Simulation summary

formula & space group & system & method & result \\
\hline
CaPdZnGa & R3m & - & PET-OMAD-S (machine-learned potential) & bulk modulus 57 GPa \\
hexagonal Au$_5$Mn & P-62m & +4.5% shear strain between [0001] and [1-100] & HSE & net magnetic moment 0.79 μB/atom \\